First-principles data

When an ordered monolayer of the alkyne C12H5F17 (R-C≡CH → RCC* + ½ H2, R = 1H,1H,2H,2H-perfluorodecyl) on pristine TiN(100) (grafting density 2.8 molecules/nm², 1 per simulation cell) is calculated with optB88-vdW on rev-vdW-DF2 geometries (remark: not checked against measurements; noisy by about 0.05 eV), the φ (uncoated substrate) is 3.19 eV.